First-principles data

r2SCAN+D3(BJ) run on C2N2Te3 (Pnma) finished: calculated smallest direct gap = 1.754 eV